Nb4W2AgCu (R-3m, no. 166) was studied in r²SCAN, where its V/N equals 16.8 Å³ per atom.
Within PET-OMat-S (machine-learned potential), HfNbV2N4 (P4/mmm, no. 123) is found to have a formation enthalpy of -1.17 eV per atom.
Ti2NiLi5 (I4/mmm, no. 139) (in the unit cell of Ti2NiZn5) was studied in GGA-PBEsol, where its electronic density of states near the Fermi level (within about 0.2 eV) equals 0.932 states/eV per atom.
Within PET-OMat-S+D3(BJ) (machine-learned potential), C3BrN (P21/m, no. 11) is found to have a V/N of 19.4 Å³ per atom.
Ti7C2N5 (C2/m, no. 12) (under 12 GPa pressure) was studied in WC, where its electronic density of states near the Fermi level (within about 0.4 eV) equals 0.360 states/eV per atom.
Within GGA-PBEsol, Zr2PtNiSi4 (Cmc21, no. 36) (ε_biax = +1.5% in the (001) plane) is found to have a V/N of 15.7 Å³ per atom.
Within HSE, Cd2Zn4S5Te (P3, no. 143) is found to have a theoretical band gap of 2.65 eV.
Ti4NiRh (P4/mmm, no. 123) (ε_biax = -2% in the (001) plane) was studied in GGA-PBEsol, where its theoretical band gap equals 0.00 eV.
GaAl5SbAs5 (Pmm2) (+3% shear strain between [100] and [010]) was studied in r2SCAN+rVV10, where its harmonic average of the effective mass of holes over crystal directions equals 0.266 m0.
AuAgPd2In2 (P3m1, no. 156) (ε_biax = +3% in the (0001) plane) was studied in HSE, where its electronic density of states near the Fermi level (within about 0.2 eV) equals 0.293 states/eV per atom.
Pd5Zn3 (Cmmm, no. 65) (ε_biax = +3% in the (010) plane) was studied in HSE, where its theoretical band gap equals 0.00 eV.
In5Ga2PSb6 (R3m, no. 160) (ε_biax = -2% in the (0001) plane) was studied in GGA-PBEsol, where its strain-induced change in total energy equals 8.027 meV per atom and its average in-plane stress (tensile positive) equals -2.068 GPa.